Crystal & Space group & Theory & Mean field temperature [K] & Curie Weiss temperature [K] & Magnon bandwidth [meV] \\
\hline
Cs3TlV2Cl9 & C2/m & r²SCAN+U+rVV10 & 106 & 71 & 58 \\